Q: What does rev-vdW-DF2 give for one Sc atom on free-standing monolayer 1H-TaS2 with one S vacancy in the upper face (where it lands from above) (remark: the same calculation in r2SCAN+rVV10 missed its lab check)?
A: The height above the sheet's mid-plane is 2.45 Å.

Task: estimate the PBEsol ΔSCF on r²SCAN geometries result for a B–C defect pair (B(Si)–Cᵢ) in 4H-silicon carbide (4H polytype, charge +1, on the Si site with 4 C at 1.88 to 1.89 Å, atom: Si with 4 C at 1.88 to 2.03 Å, 3.1 Å from the defect) (remark: such values missed their lab check; the frozen core may make Si's shifts 10 to 20% too large).
Answer: core-level Si 2p binding-energy shift (relative to the same site in the perfect crystal) 0.60 eV and core-level Si 2p binding-energy shift (relative to the mean over Si's sites in the perfect crystal) 0.63 eV

Q: What does PBE0-D3(BJ)/SMD//B3LYP-D4 with no outer waters give for the aqueous conversion of [Zn(C3H6NO2)(H2O)4]⁺ (octahedral, singlet, ligand bound by 1 amine N and 1 carboxyl O) to [Zn(C3H6NO2)(H2O)5]⁺ (octahedral, singlet, ligand bound by 1 amine N) (balanced by liquid water; ligand, in any protonation state: β-alaninate) (remark: not checked against measurements)?
A: The standard Gibbs energy change at 25 °C is 27.2 kJ/mol.

Task: estimate the r²SCAN ΔSCF on r²SCAN+rVV10 geometries result for an N atom (in C5H4N; bonded to 2 C, and to Ir of the surface) of reacted pyridine (split into C5H4N (on Ir and O) and H (on Ir)) on p(2×2)-O/Ir(111) (0.25 ML, fcc hollow) (surface coverage 0.98 nm⁻²) (remark: its lab check passed, but had no case like this; other products may be lower).
Answer: core-level N 1s binding energy (from the Fermi level, calibrated to one measured line) 398.83 eV

Q: What does r2SCAN give for a free-standing 0.47 nm diameter [111] nanowire of silver (space group Fm3̄m) (7 atoms per period) (remark: this method missed its lab check on elements' work functions; magnetic here, unlike the bulk, perhaps spuriously)?
A: The work function is 4.46 eV.

Q: What does r2SCAN give for an O atom (bonded to 3 In; to 4 In without the defect; 2.29 Å from the defect) at interstitial H (charge +1; as a hydroxyl; nearest metals In at 2.5 Å, In at 2.6 Å, In at 2.7 Å, In at 2.9 Å and In at 3.1 Å) in amorphous multicomponent oxide with In, Ga and Zn cations in a mole ratio of 10:1:1 (remark: such values missed their lab check; a learned potential made the glass; includes a lasting rearrangement of the glass)?
A: The quadrupole coupling C_Q of ¹⁷O is -2.72 MHz and the field-gradient asymmetry η is 0.21.

Q: What does B2GP-PLYP-D3(BJ)//ωB97X-D3(BJ) give for bond scission in a free SnH₃(SiH₃) molecule to form SnH₃ and SiH₃ (remark: not checked against measurements)?
A: The bond dissociation energy at 0 K is 2.86 eV.

Task: estimate the r2SCAN result for an O atom (bonded to 3 In; 3.00 Å from the defect) at interstitial H (charge -1; as H on metal; nearest metals In at 1.8 Å, Zn at 2.7 Å, Zn at 2.7 Å, Ga at 2.9 Å and Ga at 3.3 Å) in InGaZnO₄ (amorphous, low density, 5.24 g/cm³) (remark: such values missed their lab check; a learned potential made the glass; usually not the lowest form at this charge).
Answer: quadrupole coupling C_Q of ¹⁷O 6.58 MHz and field-gradient asymmetry η 0.34

Task: estimate the r2SCAN result for an In atom (bonded to 5 O at 2.06 to 2.53 Å) in amorphous multicomponent oxide with In, Ga and Zn cations in a mole ratio of 1:2:1 (melt-quench model no. 2, without defects) (remark: such values missed their lab check, which had only other elements; a learned potential made the glass).
Answer: quadrupole coupling C_Q of ¹¹⁵In -213 MHz and field-gradient asymmetry η 0.81

Task: estimate the r²SCAN+rVV10//rev-vdW-DF2 result for CN* on Al/Co-terminated CoAl(110) (surface cell area 0.91 nm²) (remark: not checked against measurements; the surface itself rearranges; at best metastable in rev-vdW-DF2; the slab's lower magnetic state isn't used).
Answer: mean formation energy per adsorbate (9.9 per nm², against CH4(g), NH3(g) and H2(g)) 2.71 eV

Task: estimate the TASK on r²SCAN geometries result for 3C-SiC (F-43m) with Sn on 3.7% of the C sites (1.8×10²¹ cm⁻³) (periodic array of neutral dopants, at the undoped r2SCAN lattice, no spin-orbit coupling) (remark: not checked against measurements; the valence band edge is ill-defined).
Answer: calculated mean energy of the Sn p level in the gap (above the valence band edge) 0.90 eV, calculated bottom of the Sn p level in the gap (above the valence band edge) -0.14 eV, calculated top of the Sn p level in the gap (above the valence band edge) 1.58 eV, filling of the Sn p level in the gap 100 % and share on Sn of the Sn p level in the gap 34 %

Task: estimate the RPBE on r²SCAN geometries result for Ru on the Ta site in N₃Ta₄ (space group I4/mmm) (ordered alloy, lowest of the nonequivalent lattice sites) (remark: not checked against measurements).
Answer: solution energy (against bulk Ru and bulk Ta) 2.20 eV

Q: What does B2GP-PLYP-D3(BJ)//ωB97X-D3(BJ) give for gaseous Si(SiH3)F (name: fluoro(silyl)silicon)?
A: The vertical ionization energy is 8.51 eV and the adiabatic ionization energy is 8.10 eV.

Task: estimate the rev-vdW-DF2 result for the reaction MoH2Cp2* → MoHCp2* + H* on Mo(110) precovered with 1.1 (Cp) per nm² (1.75 nm² cell) (remark: this method missed its lab check on clean surfaces' barriers; the barrier may be far too high, as the path may not begin at the reactant's lowest pose; only an estimate, as no saddle converged; the clean surface's value is doubtful).
Answer: energy of the transition state less that on the clean surface, both relative to the gas 0.27 eV

Task: estimate the ωB97M-V without VV10//ωB97X-D3(BJ) result for gaseous RuF2(CO)4 (name: tetracarbonyldifluororuthenium) (remark: not checked against measurements).
Answer: mean static electronic polarizability 13.7 Å³

Q: What does r²SCAN+rVV10 give for H₂O₂ on a free-standing graphene monolayer (non-dissociative adsorption, θ = 0.77 nm⁻²)?
A: The net Bader charge on the adsorbate is -0.02 e and the work function change on adsorption is 0.13 eV.